Q: What does r2SCAN+rVV10 give for a (150) slab of strontium cadmium antimonide Sr2CdSb2 (Cmc21, no. 36)?
A: The surface energy per unit area is 0.73 J/m2.

Task: estimate the r2SCAN result for the (11-23) surface of Mg3Al3N5 (R3m) (remark: may be polar).
Answer: surface energy per unit area 2.04 J/m2

Q: What does r2SCAN+rVV10 give for BP (0001) (P63/mmc, no. 194)?
A: The surface energy per unit area is 0.13 J/m2.

Q: What does r2SCAN give for a (02-21) slab of Y-Mn-Fe compound Y2Mn3Fe (R-3m, no. 166)?
A: The surface energy per unit area is 1.43 J/m2.

Q: What does r2SCAN give for Ag2InBTe4 (100) (I-4, no. 82)?
A: The surface energy per unit area is 0.42 J/m2.

Task: estimate the r2SCAN+rVV10 result for a (10-1) slab of calcium gadolinium thorium arsenide CaGd2ThAs4 (P2/m, no. 10).
Answer: surface energy per unit area 0.88 J/m2

Task: estimate the r2SCAN result for thortveitite-type Sc2Ge2O7 (110).
Answer: surface energy per unit area 0.97 J/m2

Q: What does r2SCAN+D4 give for a (001) slab of copper zinc arsenide Cu4Zn3As2 (I4/mmm, no. 139)?
A: The surface energy per unit area is 0.25 J/m2.

Q: What does r2SCAN+D4 give for a (10-3) slab of titanium selenide TiSe7 (P21/m, no. 11)?
A: The surface energy per unit area is 0.23 J/m2.

Q: What does r2SCAN+rVV10 give for a (11-24) slab of Ti-Cu-Sn compound TiCuSn (P63mc, no. 186)?
A: The surface energy per unit area is 1.59 J/m2.

Q: What does r2SCAN give for a (102) slab of Fe-Ni compound Fe3Ni (P4/mmm, no. 123)?
A: The surface energy per unit area is 2.31 J/m2.

Q: What does r2SCAN give for a (10-12) slab of titanium beryllium boride TiBeB (P63/mmc, no. 194)?
A: The surface energy per unit area is 2.74 J/m2.

Q: What does r2SCAN give for Ca2Be3N3F (100) (Cmce, no. 64) (remark: may be polar)?
A: The surface energy per unit area is 2.08 J/m2.

Q: What does r2SCAN give for a (103) slab of zirconium molybdenum nitride ZrMoN2 (Pnma, no. 62)?
A: The surface energy per unit area is 1.98 J/m2.

Q: What does r2SCAN give for the (102) surface of ZnGa2GeP4 (I-42m)?
A: The surface energy per unit area is 0.92 J/m2.

Task: estimate the r2SCAN result for the (310) surface of ScNbO4 (I41/a).
Answer: surface energy per unit area 1.23 J/m2

Task: estimate the r2SCAN result for C40 VSi2 (11-20).
Answer: surface energy per unit area 2.22 J/m2

Task: estimate the r2SCAN result for a (010) slab of ruthenium iridium oxide Ru7IrO16 (Immm, no. 71).
Answer: surface energy per unit area 1.32 J/m2

Task: estimate the r2SCAN+rVV10 result for Mo2AsTe4 (0001) (P-3m1, no. 164).
Answer: surface energy per unit area 0.20 J/m2

Task: estimate the r2SCAN result for the (111) surface of TaZn2Ga (P4/mmm).
Answer: surface energy per unit area 1.65 J/m2

Task: estimate the r2SCAN result for a (105) slab of potassium copper telluride KCu2Te2 (I4/mmm, no. 139).
Answer: surface energy per unit area 0.25 J/m2

Task: estimate the r2SCAN+rVV10 result for a (11-20) slab of rubidium oxide Rb3O (P63/mcm, no. 193).
Answer: surface energy per unit area 0.11 J/m2

Task: estimate the r2SCAN result for hexagonal diamond Si (20-21) (P63/mmc, no. 194).
Answer: surface energy per unit area 1.43 J/m2
Experiment gives Si (Fd-3m) a surface energy of 1.24 J/m².

Task: estimate the r2SCAN result for Li2Ti3Pd2AuIn3 (316) (I-4m2, no. 119) (remark: may be polar).
Answer: surface energy per unit area 1.63 J/m2